## Hf4ZrC5 (C2/m), (110) surface, 6.2 Å film
r2SCAN results
density of states within about 0.2 eV of the Fermi level: 0.214 states/eV per atom